[r2SCAN+D3(BJ)] NbMoReS6 (space group Cm): electron effective mass = 0.82 mₑ
[SCC-DFTB (tight binding)] 4H-Ag (space group P63/mmc), (0001) surface, 11.7 Å film: density of electronic states g(E) within roughly 0.2 eV on either side of the Fermi level = 0.359 states/eV per atom